DFT results

TiCo₄Cu (space group #216) was studied in r²SCAN, where its volume equals 12.0 Å³ per atom.
Within r²SCAN, ordered Ag₂Te₀.₅S₀.₅ (space group #74) is found to have a mean Bader charge (Ag) of 0.29 e, a mean Bader charge (Te) of -0.39 e and a mean Bader charge (S) of -0.78 e.
Na4Ni7(PO4)6 (space group Cm) was studied in r2SCAN+U, where its nearest neighbours (P–O) equals 1.50 Å, its nearest neighbours (Ni–O) equals 2.00 Å and its nearest neighbours (Na–O) equals 2.34 Å.
marcasite-type RuAs₂ was studied in r²SCAN, where its elastic constant (C44) equals 78.5 GPa, its elastic constant (C55) equals 148 GPa and its elastic constant (C66) equals 149 GPa.
TaAgAu4 (space group P4/mmm) was studied in r²SCAN, where its unscreened plasma energy of free electrons equals 6.01 eV, its least unscreened plasma energy over polarisations equals 4.69 eV, its lowest plasmon equals 11.17 eV, its plasmonic quality −ε1/ε2 at 633 nm equals 1.0, its sunlight absorbed by an opaque piece equals 31 % and its daylight through a 10 nm film equals 35 %.
Sc₄Mg₃Sn (space group #166) was studied in r²SCAN, where its resistivity times mean free path along worst axis equals 23.3 ×10⁻¹⁶ Ω m².
C₂₀H₁₄O₄ (space group #2) was studied in r2SCAN+rVV10, where its formation energy equals -0.19 eV per atom.
Ni2Pt (space group Immm) was studied in r²SCAN, where its colour CIELAB (L*) equals 87, its colour CIELAB (a*) equals 1, its colour CIELAB (b*) equals 1 and its colour CIELAB (C*) equals 1.
Within r²SCAN, Ba₄Bi₃F₁₇ (space group #1) is found to have an elastic constant (C11) of 112 GPa, an elastic constant (C12) of 50.9 GPa, an elastic constant (C13) of 55.7 GPa, an elastic constant (C22) of 107 GPa, an elastic constant (C23) of 50.1 GPa and an elastic constant (C33) of 102 GPa.
Within r²SCAN, TiNbGe (space group #139) is found to have a width of hyperbolic range of 0.00 eV and a mean interband ε2 from 800 to 2500 nm of 42.
Within r²SCAN, Ca₂Zn₃GaAl₄ (space group #115) is found to have a states at the Fermi level per eV per atom of its element (Ca 3d) of 0.32, a states at the Fermi level per eV per atom of its element (Zn 3d) of 0.012, a states at the Fermi level per eV per atom of its element (Ga 4s) of 0.041, a states at the Fermi level per eV per atom of its element (Ga 4p) of 0.22 and a states at the Fermi level per eV per atom of its element (Al 3p) of 0.40.
Within r²SCAN, CoGaGe (space group #62) is found to have a formation energy of -0.07 eV per atom.
Ti₄RhCu (space group #123) was studied in r²SCAN, where its resistivity times mean free path along worst axis equals 44.1 ×10⁻¹⁶ Ω m².
Sm-type Y (space group R-3m) was studied in r²SCAN, where its bulk modulus equals 41 GPa. Experiment gives Y (hcp, P63/mmc) a bulk modulus of 41 GPa.
La6CuSe5 (space group C2/m) was studied in r2SCAN+rVV10, where its resistivity times mean free path along worst axis equals 41.5 ×10⁻¹⁶ Ω m².
Within r2SCAN+rVV10, Rb₃NaPa₂Te₆ (space group #12) is found to have a sizes of spin moments (with spin-orbit coupling, Pa) of 0.98 μB.
Within r²SCAN, Sc₂ZrO (space group #194) is found to have a shear modulus of 64.0 GPa, a Young's modulus of 160 GPa, a Poisson ratio of 0.25, a density of 4.70 g/cm³, a hydrostatic bulk modulus of 106 GPa and a universal anisotropy index of 0.20.
Li₄PdSbO₆ (space group #5) was studied in r²SCAN, where its hole mass (along b) equals 5.0 m_e, its hole mass (at 19° from the normal to the ab plane) equals 7.6 m_e and its hole mass (at 19° from a) equals 18 m_e.
C₆H₈Br₂O₂S (space group #2) was studied in r2SCAN+rVV10, where its nearest neighbours (C–H) equals 1.08 Å, its nearest neighbours (C–C) equals 1.35 Å, its nearest neighbours (O–S) equals 1.44 Å and its nearest neighbours (C–Br) equals 1.99 Å.
thortveitite-type Sc₂Ge₂O₇ was studied in r²SCAN, where its bulk modulus equals 155 GPa.
Within r2SCAN+U+rVV10, Cs₃Ag₂NiCl₉ (space group #164) is found to have an electrons per atom (filled shells, Cl 3p) of 5.6 and a band centre from the Fermi level (filled shells, Cl 3p) of -2.14 eV.
Within r2SCAN+rVV10, RaSn3S4 (space group Pm) is found to have a distance to the next valence band of 0.43 eV.
Within r²SCAN, SrPt₂O₄ (space group #88) is found to have a plasma frequency of 2.22 eV, a rms Fermi velocity of 2.29 ×10⁵ m/s, a resistivity times mean free path of 25.1 ×10⁻¹⁶ Ω m², a lowest plasma frequency of 1.94 eV, a highest plasma frequency of 2.34 eV and a resistivity times mean free path along best axis of 24.5 ×10⁻¹⁶ Ω m².
Within r²SCAN, SrAg₂Sn₂ (space group #139) is found to have a colour CIELAB (L*) of 83, a colour CIELAB (a*) of 7, a colour CIELAB (b*) of 17 and a colour CIELAB (C*) of 18.